Simulation summary

| compound | symmetry | system | method | electron effective mass [m_e] |
|---|---|---|---|---|
| C10H12N2 | P21/c | at 2 GPa | HSE06+D3(BJ) | 1.13 |
| CaIn2SiO6 | Cc | -3.6% biaxial strain in the (001) plane, other dimensions held | EV93 | 0.39 |